DFT results

Crystal & Symmetry & Method & Near-Fermi-level density of states (DOS, window half-width ≈ 0.2 eV) [states/eV per atom] & Drude plasma energy ħω_p averaged over directions [eV] & Basal-plane Drude plasma energy ħω_p [eV] & Drude ħω_p (c-axis component) [eV] & Direction-averaged resistivity scaling figure of merit (ρ$_{0λ}$) [10⁻¹⁶ Ω m²] & ab-plane ρ × λ [10⁻¹⁶ Ω m²] \\
\hline
Ru-Ni compound RuNi & P3m1 & r²SCAN & 1.412 & 6.190 & 6.813 & 4.703 & 5.281 & 4.425 \\